Computed values

Within DFT (r2SCAN), α-PbO2-type germanium dioxide (Pbcn) is found to have a √⟨u_a²⟩ of Ge at 298 K of 0.051 Å, a r.m.s. amplitude of vibration of germanium parallel to the b axis at 298 K of 0.050 Å, an rms thermal displacement of Ge atoms parallel to c at 298 K of 0.047 Å, a √⟨u_a²⟩ of O at 298 K of 0.061 Å, a r.m.s. amplitude of vibration of oxygen parallel to the b axis at 298 K of 0.059 Å and an rms thermal displacement of O atoms parallel to c at 298 K of 0.057 Å.
Within DFT (r2SCAN), hafnium telluride (Hf₅Te₄) (I4/m) is found to have an rms thermal displacement of Hf atoms parallel to c at 298 K of 0.086 Å, an rms vibrational amplitude of hafnium in a direction perpendicular to c at 298 K of 0.076 Å, an rms thermal displacement of Te atoms parallel to c at 298 K of 0.078 Å and an rms vibrational amplitude of tellurium in a direction perpendicular to c at 298 K of 0.082 Å.
Within r2SCAN+U, nickel metasilicate (C2/c) is found to have a √⟨u_a²⟩ of O at 298 K of 0.082 Å, a r.m.s. amplitude of vibration of oxygen parallel to the b axis at 298 K of 0.092 Å and an rms thermal displacement of O atoms parallel to c at 298 K of 0.080 Å.
aluminum bismuth antimonide (Al₂BiSb) (I4̄2d) was studied in r2SCAN+rVV10, where its rms thermal displacement of Al atoms parallel to c at 298 K equals 0.112 Å, its rms vibrational amplitude of aluminum in a direction perpendicular to c at 298 K equals 0.113 Å, its rms thermal displacement of Bi atoms parallel to c at 298 K equals 0.106 Å, its rms vibrational amplitude of bismuth in a direction perpendicular to c at 298 K equals 0.107 Å, its rms thermal displacement of Sb atoms parallel to c at 298 K equals 0.102 Å and its rms vibrational amplitude of antimony in a direction perpendicular to c at 298 K equals 0.104 Å.
Within DFT (r2SCAN), lutetium tungsten oxide (Lu₂WO₆) (P2/c) is found to have a √⟨u_a²⟩ of O at 298 K of 0.077 Å, a r.m.s. amplitude of vibration of oxygen parallel to the b axis at 298 K of 0.075 Å and an rms thermal displacement of O atoms parallel to c at 298 K of 0.072 Å.
CuScSe2 (C2/m) was studied in DFT (r2SCAN), where its √⟨u_a²⟩ of Se at 298 K equals 0.087 Å, its r.m.s. amplitude of vibration of selenium parallel to the b axis at 298 K equals 0.090 Å and its rms thermal displacement of Se atoms parallel to c at 298 K equals 0.090 Å.
calcium tin hydride (Ca₃SnH₂) (Cmcm) was studied in DFT (r2SCAN), where its √⟨u_a²⟩ of Ca at 298 K equals 0.124 Å, its r.m.s. amplitude of vibration of calcium parallel to the b axis at 298 K equals 0.131 Å, its rms thermal displacement of Ca atoms parallel to c at 298 K equals 0.104 Å, its √⟨u_a²⟩ of Sn at 298 K equals 0.119 Å, its r.m.s. amplitude of vibration of tin parallel to the b axis at 298 K equals 0.119 Å and its rms thermal displacement of Sn atoms parallel to c at 298 K equals 0.088 Å.
Within r2SCAN+rVV10, mercury beryllium telluride (HgBeTe₂) (Pmc2₁) is found to have a √⟨u_a²⟩ of Hg at 298 K of 0.158 Å, a r.m.s. amplitude of vibration of mercury parallel to the b axis at 298 K of 0.150 Å, an rms thermal displacement of Hg atoms parallel to c at 298 K of 0.142 Å, a √⟨u_a²⟩ of Be at 298 K of 0.127 Å, a r.m.s. amplitude of vibration of beryllium parallel to the b axis at 298 K of 0.124 Å and an rms thermal displacement of Be atoms parallel to c at 298 K of 0.118 Å.
Within DFT (r2SCAN), Cd₂BiSbO₆ (R3) is found to have an rms thermal displacement of O atoms parallel to c at 298 K of 0.105 Å and an rms vibrational amplitude of oxygen in a direction perpendicular to c at 298 K of 0.089 Å.
Within r2SCAN+rVV10, MoW₃Se₆S₂ (P3m1) is found to have an rms thermal displacement of W atoms parallel to c at 298 K of 0.064 Å, an rms vibrational amplitude of tungsten in a direction perpendicular to c at 298 K of 0.064 Å, an rms thermal displacement of Mo atoms parallel to c at 298 K of 0.065 Å, an rms vibrational amplitude of molybdenum in a direction perpendicular to c at 298 K of 0.065 Å, an rms thermal displacement of Se atoms parallel to c at 298 K of 0.069 Å and an rms vibrational amplitude of selenium in a direction perpendicular to c at 298 K of 0.073 Å.
Within DFT (r2SCAN), the Ca-Mg-Sn compound Ca₃MgSn₂ (Ibam) is found to have a √⟨u_a²⟩ of Sn at 298 K of 0.114 Å, a r.m.s. amplitude of vibration of tin parallel to the b axis at 298 K of 0.102 Å and an rms thermal displacement of Sn atoms parallel to c at 298 K of 0.107 Å.
SnMnTeO₆ (P321) was studied in r2SCAN+U, where its rms thermal displacement of O atoms parallel to c at 298 K equals 0.081 Å and its rms vibrational amplitude of oxygen in a direction perpendicular to c at 298 K equals 0.076 Å.